First-principles data

When a neutral Ge vacancy (next to 3 Si and 1 Sn) in SnGe5Si2 (space group P3m1) (32-atom cell) is calculated with GGA-PBEsol, the mean density of states in a window of roughly ±0.4 eV centred on EF is 0.232 states/eV per atom.